pristine Ru(0001), reaction HfCp(OMe)3 → C8H13HfO3* + H* (by C-H scission; HfCp(OMe)3 = (cyclopentadienyl)trimethoxohafnium) at a full inhibitor layer of butanethiol (bound by BuSH → C4H9S* + ½ H2; 5.7 per nm²), less one molecule per cell,, in-plane cell area 1.57 nm² by r²SCAN+rVV10 (remark: an unconfirmed saddle) -> d(C–H) of the reacting pair at the TS 1.60 Å, d(H–Ru) of the reacting pair at the TS 2.12 Å, d(C–Ru) of the reacting pair at the TS 2.37 Å
pristine W(110), reaction Hf(NMe2)4 → C8H23HfN4* + H* (by C-H scission; Hf(NMe2)4 = tetrakis(dimethylamido)hafnium) at a full inhibitor layer of methanethiol (bound by MeSH → CH3S* + ½ H2; 8.1 per nm²), in-plane cell area 1.48 nm² by r²SCAN+rVV10 -> d(C–H) of the reacting pair at the TS 1.79 Å, d(H–W) of the reacting pair at the TS 1.96 Å, d(C–W) of the reacting pair at the TS 3.39 Å
pristine Cu(111), reaction Ru(EtCp)2 → C14H17Ru* + H* (by C-H scission; Ru(EtCp)2 = bis(ethylcyclopentadienyl)ruthenium) at a full inhibitor layer of methanesulfonic acid (bound by MeSO3H → CH3SO3* + ½ H2; 5.4 per nm²), less one molecule per cell,, in-plane cell area 1.48 nm² by r²SCAN+rVV10 (remark: the inhibitors move aside, over an unknown barrier; the reference layer relaxed to a lower form) -> d(C–H) of the reacting pair at the TS 1.82 Å, d(H–Cu) of the reacting pair at the TS 1.72 Å, d(C–Cu) of the reacting pair at the TS 2.61 Å